lone Cu adatom on the Cr-alloyed Co(0001) surface, with Cr in 25% of top-layer sites; RPBE (remark: the added element's arrangement is assumed); shortest interatomic distance to Co at the equilibrium adsorption site (lowest in energy) 2.43 Å; zad − z_top(clean) at the lowest-energy site 1.75 Å; q_Bader at the most stable adsorption site -0.03 e; magnitude of the adatom's Hirshfeld magnetic moment (spin only) at the lowest-energy site 0.04 μ_B